Simulation summary

formula & space group & system & method & remark & no. of unpaired electrons for defect charge +3 & no. of unpaired electrons for defect charge +2 & no. of unpaired electrons for defect charge +1 & no. of unpaired electrons for defect charge 0 & μ_Rh in the PAW sphere at defect charge state q = +2 [Bohr magnetons] & μ_Rh in the PAW sphere at defect charge state q = +1 [Bohr magnetons] \\
\hline
orthorhombic ordered Mg$_{0.5}$Zn$_{0.5}$O & Pmc2$_{1}$ & Rh substitutional on Zn (RhZn), alloy with an ordered atomic arrangement & r2SCAN & the spin is unsure & 0.0 & 1 & 2 & 3 & 0.64 & 1.43 \\